{"formula": "CO2 dissociation to CO + O on Ru(0001) with 9.8 preadsorbed CO per nm²", "case": "in-plane cell area 1.02 nm²", "xc": "r2SCAN+rVV10//rev-vdW-DF2", "remark": "the same calculation in rev-vdW-DF2 missed its lab check on clean surfaces' barriers; the barrier may be too high, as the path starts above the reactants' lowest state; it binds differently on the clean surface", "TS energy shift, covered minus clean surface, gas-referenced [eV]": 0.51}
{"formula": "gas-phase reaction Hf(NMe2)4 + NH3 → Hf(NH2)(NMe2)3 + HNMe2", "xc": "PBE0-D3(BJ)", "remark": "not checked against measurements; the saddle lies below the separated products; the barrier from the reactants' complex may be much higher", "ΔH^‡ at 298 K for one step, referenced to isolated reactants [kJ mol⁻¹]": 5.3, "ΔS_act at 298 K, 1 bar (one step, reactants at infinite separation) [J/(mol K)]": -176}
{"formula": "InGaZnO4 (amorphous)", "case": "O atom (neighbours Zn at 1.98 Å (which has 4 O), In at 2.09 Å (5 O), In at 2.16 Å (5 O), In at 2.16 Å (5 O)), quenched, defect-free, sample ID 1, 1 eV broadening applied, energy calibrant: measured ZnO peak", "xc": "LAK with a full core hole on r2SCAN geometries", "remark": "such values missed their lab check; a learned potential made the glass", "oxygen K-edge XAS onset (0.25 Mb cross-section threshold) [eV]": 531.88, "center of mass of the O K-edge XAS spectrum between 528 and 548 eV [eV]": 538.61, "O K-edge XANES peak energy (peak 1 of 5) [eV]": 533.2, "position of the 2nd of 5 oxygen K-edge absorption peaks [eV]": 536.1, "energy of the 3rd of 5 absorption maxima at the oxygen K edge [eV]": 539.4, "O K-edge NEXAFS peak position (4th of 5) [eV]": 542.0}
{"formula": "reactant complex of the gas-phase abstraction Ir(EtCp)(cod) + OH → Ir(cyclo[C(CHCH3)CHCHCHCH])(cod) + H2O", "case": "doublet; cod: 1,5-cyclooctadiene", "xc": "PBE0-D3(BJ)//ωB97X-D3(BJ)", "remark": "not checked against measurements", "enthalpy at 298 K with respect to the infinitely separated reactants [kJ mol⁻¹]": -104.5}
{"formula": "bare Co(0001)", "case": "Cl atom (in Cl4Mo; bonded to Mo, and to 3 Co of the surface) of reacted MoCl5 (split into Cl4Mo (on Co) and Cl (on Co)), coverage 1.19 per nm²", "xc": "RPBE ΔSCF on r2SCAN+rVV10 geometries", "remark": "its lab check passed, but had no case like this; other products may be lower", "Cl 2p3/2 core-electron binding energy (CEBE) from E_F on a scale anchored to one measured line [eV]": 198.98}
{"formula": "wurtzite Al0.67Sc0.33N with Lu on 8.33% of the cation sites", "case": "stress-free, one quasi-random Al28Sc16Lu4N48 cell", "xc": "r2SCAN", "remark": "the same calculation in r2SCAN+rVV10 missed its lab check", "thickness-mode electromechanical coupling coefficient kt² [%]": 21.7}
{"formula": "loss of one H atom from adsorbed PH2 to the Al/Ir-terminated IrAl(110) surface, leaving PH* and H*", "xc": "RPBE//rev-vdW-DF2", "remark": "not checked against measurements", "reaction energy with each species adsorbed separately [eV]": -0.04}
{"formula": "amorphous 1:1:4 indium-gallium-zinc oxide", "case": "Ga atom (bonded to 4 O; 3.79 Å from the defect) at an O vacancy (charge +2; the missing O was bonded to 1 In, 1 Ga and 2 Zn; nearest metals Ga at 2.0 Å, Zn at 2.1 Å, Zn at 2.6 Å, In at 2.7 Å and Zn at 3.2 Å)", "xc": "HSE06 on r2SCAN geometries", "remark": "such values missed their lab check; a learned potential made the glass; includes a lasting rearrangement of the glass", "⁷¹Ga quadrupolar coupling constant C_Q [MHz]": 22.0}
{"formula": "Te(NH2) + Cl⁺ + 2e⁻ channel in the electron ionization of gas-phase TeCl(NH2)", "xc": "B2GP-PLYP-D3(BJ)//ωB97X-D3(BJ)", "remark": "not checked against measurements", "reaction threshold energy from thermochemistry at 0 K [eV]": 15.58}
{"formula": "cyclic CH2CH2CH2CH2CH2CH2 adsorbed on the Mo(321) surface", "xc": "rev-vdW-DF2", "ΔZPE_ads [eV]": -0.03, "adsorbate net charge from Bader charge analysis [e]": -0.10, "work-function difference between the surface with and without the adsorbate, one adsorbate per 1.11 nm² [eV]": -0.54, "harmonic ν_max of the adsorbate [cm⁻¹]": 2966}
{"formula": "amorphous Si3N4 with 4.3 NH2 and 4.3 NH per nm²", "case": "reaction N-H* + Hf(NEtMe)4 → N-Hf(NEtMe)3* + HNEtMe (Hf(NEtMe)4 = tetrakis(ethylmethylamido)hafnium) at a full inhibitor layer of acetylacetone (enol) (bound by Hacac + NH2* → C5H7O2* + NH3; 3.4 per nm²), less one molecule per cell,, 1.16 nm² cell", "xc": "rev-vdW-DF2//r2SCAN+rVV10", "remark": "not checked against measurements; from a constrained structure, not a true saddle; its edge-sharing tetrahedra may be unusually reactive; one patch of a glass that a learned potential made; the slab has a lower form", "apparent barrier (transition state vs. separated reactants) [eV]": 1.69, "shift of the transition-state energy by the inhibitor, inhibited less uninhibited surface, each at its best site [eV]": 2.27}
{"formula": "TiAl", "sg": "P4/mmm", "case": "free-standing 0.78 nm diameter [001] nanowire, indices of the four-atom cell, 12 atoms per repeat, as Al6Ti6", "xc": "r2SCAN", "remark": "magnetic here, unlike the bulk, perhaps spuriously", "max. site magnetic moment [Bohr magnetons]": 1.31, "lowest site magnetic moment (largest moment taken as positive) [Bohr magnetons]": -1.31, "Σμ_i over all atoms in the 12-atom cell [Bohr magnetons]": 0.00}
{"formula": "rutile TiO2 supercell (8 formula units) containing 1 oxygen vacancy and 1 Mg substituting for Ti", "case": "(101) layer lattice-matched by strain to RuO2, lowest in energy of the arrangements tried, space group P1, parent rutile cell axes, single domain under constant strain at 0 K", "xc": "r2SCAN+rVV10 with PBEsol's Born charges and ε∞", "remark": "this method missed its lab check; for one orientation of the dopants; undoped rutile TiO2 comes out much too soft", "orientationally averaged static dielectric constant": 68.3, "out-of-plane static κ": 76.9, "static dielectric constant ε_0 in the a direction": 63.7, "ε_b(0)": 57.6, "static relative permittivity along the c axis": 83.6}
{"formula": "the gas-phase dissociative electron attachment e⁻ + SiH2=NH → SiH2 + NH⁻", "case": "parent molecule: silanimine", "xc": "ωB97M-V//ωB97X-D3(BJ)", "remark": "not checked against measurements", "reaction threshold energy from thermochemistry at 0 K [eV]": 4.26}
{"formula": "perovskite SrTiO3 with 2 Y for Sr and 1 Sr vacancy in 8 formula units", "case": "lowest arrangement found, stress-free, space group Pmm2, pseudocubic axes a ≤ b ≤ c", "xc": "PBEsol", "remark": "not checked against measurements", "cell parameter a [Å]": 3.825, "unit-cell edge length b [Å]": 3.826, "unit-cell edge length c [Å]": 3.984, "formula unit volume V_fu [Å^3]": 58.31, "mean interoctahedral B–X–B bond angle [°]": 159.8}
{"formula": "monoclinic HfO2", "sg": "P21/c", "case": "P on O's site, charge +1, on the O site with 3 Hf at 2.04 to 2.14 Å, atom: O with 1 P at 1.78 Å and 3 Hf at 2.11 to 2.23 Å, 1.8 Å from the defect", "xc": "HSE06 ΔSCF on r2SCAN geometries", "remark": "such values missed their lab check", "O 1s core-level shift relative to the same site in the perfect crystal [eV]": 1.59, "O 1s XPS chemical shift vs. the mean of all oxygen sites in the defect-free crystal [eV]": 1.33}